First-principles data

We ran r2SCAN with HSE06 band edges on MgEr/β-Ga$_2$O$_3$(100) (remark: this method failed its lab check; 4f levels left out) and found that its electron barrier height is 0.06 eV and its hole barrier height is 4.13 eV.
When ScSe(100) [Fm-3m]/CdSe(10-10) [P6$_3$mc] is calculated with r2SCAN+rVV10 with HSE06 band edges (remark: this method failed a lab check: a barrier's change between two metals on one substrate), the electron barrier height is -0.33 eV and the hole barrier height is 1.79 eV.
When MoTe$_2$(001) [P2$_1$/m]/MgGeN$_2$(100) [Pna2$_1$] is calculated with r2SCAN+rVV10 with HSE06 band edges (remark: this method failed a lab check: a barrier's change between two metals on one substrate), the electron barrier height is 2.37 eV and the hole barrier height is 1.80 eV.
When Ba(110) deposited on zinc blende-type SiC(110) is calculated with r2SCAN+rVV10 with HSE06 band edges, the electron barrier height is 0.54 eV.
We ran r2SCAN with HSE06 band edges on Rh/In$_2$AsP(110) (remark: this method failed a lab check: a barrier's change between two contacts on one III–V crystal; this method failed a lab check: a barrier's change between two nitrides or other such compounds on Si or Ge) and found that its electron barrier height is 0.04 eV and its hole barrier height is 0.71 eV.
When ZrGe(001) [Pnma]/AgGaTe$_2$(110) [I-42d] is calculated with r2SCAN+rVV10 with HSE06 band edges (remark: this method failed a lab check: a barrier's change between two metals on one substrate), the electron barrier height is 0.30 eV and the hole barrier height is 0.75 eV.
When ZrC(100) [Fm-3m]/Ba$_2$PbO$_4$(001) [I4/mmm] is calculated with r2SCAN+rVV10 with HSE06 band edges (remark: this method failed a lab check: a barrier's change between two metals on one substrate), the electron barrier height is -0.02 eV and the hole barrier height is 2.43 eV.
When ZrSiSe(001) [P4/nmm]/Cs$_2$S(100) [Pnma] is calculated with r2SCAN+rVV10 with HSE06 band edges (remark: this method failed a lab check: a barrier's change between two metals on one substrate), the electron barrier height is 2.81 eV and the hole barrier height is 0.41 eV.
We ran r2SCAN with hybrid band edges on an amorphous Hf$_{0.7}$Sc$_{0.3}$O$_{1.85}$/4H-SiC gate stack (remark: a learned potential made the glass; this method failed a lab check: barrier for electrons) and found that its electron injection barrier is 0.863 eV.
We ran r2SCAN with hybrid band edges on an amorphous Si$_{0.7}$Hf$_{0.3}$O$_{1.71}$N$_{0.19}$/AlGaAs$_2$ gate stack (remark: a learned potential made the glass; this method failed its lab check) and found that its electron injection barrier is 2.108 eV and its hole injection barrier is 3.747 eV.
When VCoSi/ZnO(0001) is calculated with r2SCAN with HSE06 band edges (remark: this method failed its lab check), the electron barrier height is -0.33 eV and the hole barrier height is 2.83 eV.
When Co$_2$FeSi(100) [Fm-3m]/NaMgAs(001) [P4/nmm] is calculated with r2SCAN+rVV10 with HSE06 band edges (remark: this method failed a lab check: a barrier's change between two metals on one substrate), the electron barrier height is 0.34 eV and the hole barrier height is 1.42 eV.
We ran r2SCAN+rVV10 with HSE06 band edges on Mo$_2$C(010) [Pbcn]/GaN(110) [F-43m] (remark: this method failed a lab check: a barrier's change between two metals on one substrate) and found that its electron barrier height is 0.80 eV and its hole barrier height is 2.20 eV.
When PdH/c-BN(110) is calculated with r2SCAN with HSE06 band edges (remark: this method failed its lab check), the electron barrier height is 4.11 eV and the hole barrier height is 1.68 eV.
We ran r2SCAN+rVV10 with HSE06 band edges on TiW(110) [Fd-3m] [bcc (110)]/ZnS(110) [F-43m] (remark: this method failed a lab check: a barrier's change between two metals on one substrate) and found that its electron barrier height is 0.75 eV and its hole barrier height is 2.65 eV.
We ran r2SCAN with HSE06 band edges on Pt$_5$Ga$_3$/Ge(111) (remark: this method failed its lab check) and found that its electron barrier height is 0.59 eV and its hole barrier height is 0.07 eV.
We ran r2SCAN+rVV10 with HSE06 band edges on TiN(001) deposited on 4H-type SiC(10−10) and found that its electron barrier height is 1.63 eV.
When TiZn$_3$/Si(001) is calculated with r2SCAN with HSE06 band edges (remark: this method failed its lab check), the electron barrier height is 0.15 eV and the hole barrier height is 0.97 eV.
We ran r2SCAN with HSE06 band edges on ScPd$_2$Ga/O-terminated diamond(111) (remark: this method failed its lab check) and found that its electron barrier height is 4.25 eV and its hole barrier height is 1.05 eV.
When P4/mmm TiAlN2(001) [rock salt (100)] on Fdd2 Au2O3(010) is calculated with r2SCAN+rVV10 with HSE06 band edges (remark: this method failed a lab check: a barrier's change between two metals on one substrate), the electron barrier height is 1.27 eV and the hole barrier height is 1.23 eV.
When Ti(10-11) [P6$_3$/mmc]/LaAlO$_3$(110) [Pm-3m] is calculated with r2SCAN+rVV10 with HSE06 band edges (remark: this method failed a lab check: a barrier's change between two metals on one substrate), the electron barrier height is 0.49 eV and the hole barrier height is 4.38 eV.
When Zr$_5$Si$_3$/InGaP$_2$(110) is calculated with r2SCAN with HSE06 band edges (remark: this method failed a lab check: a barrier's change between two contacts on one III–V crystal; this method failed a lab check: a barrier's change between two nitrides or other such compounds on Si or Ge), the electron barrier height is 0.57 eV and the hole barrier height is 1.17 eV.
When P-3m1 Ni2In3(10-10) on I41/a BaAu2O4(110) is calculated with r2SCAN+rVV10 with HSE06 band edges (remark: this method failed a lab check: a barrier's change between two metals on one substrate), the electron barrier height is 0.76 eV and the hole barrier height is 2.24 eV.
When RhBi/H-terminated diamond(111) is calculated with r2SCAN with HSE06 band edges (remark: this method failed its lab check), the electron barrier height is 4.81 eV and the hole barrier height is 0.49 eV.